First-principles data

Formula & Symmetry & System & Method & Remark & ¹¹⁹Sn isotropic hyperfine parameter [MHz] & Anisotropic ¹¹⁹Sn hyperfine coupling constant b (A∥ = a + 2b) [MHz] \\
\hline
rutile SnO2 & P42/mnm & N on O's site next to Zn on Sn's site, charge 0, spin 1/2, about C1 symmetry, nucleus: Sn with 6 O at 2.02 to 2.27 Å, 3.12 Å from the atom with the most spin & HSE06 & the isotropic part lacks core polarization & -195 & -16.2 \\